DFT results

PtPdSi2 in Pmn21 by AM05 => volume 14.6 A^3/atom
hexagonal WC in P-6m2 by DFT-PBEsol => ρ 15.81 g cm⁻³, nearest-neighbor distance averaged over all atoms 2.191 Å, cell parameter a 2.899 Å, unit cell dimension c 2.827 Å, average nearest-neighbor distance at the 6-coordinate C site 2.191 Å [expt.: density = 15.5 g/cm³ (ceramic, true specific gravity), a = 2.9, c = 2.831 Å (simple hexagonal)]
TiS<sub>2</sub> in P-3m1, ε<sub>biax</sub> = +2.4% in the (0001) plane, all other strains zero by PBE+D3(BJ) => softest optical mode frequency at q = 0 (negative if unstable) 136.2 1/cm
AlB<sub>4</sub>N<sub>4</sub>P in Cm by rev-vdW-DF2 => smallest first-neighbour distance of nitrogen 1.411 Å, longest center-to-vertex distance in the N coordination polyhedron 1.544 Å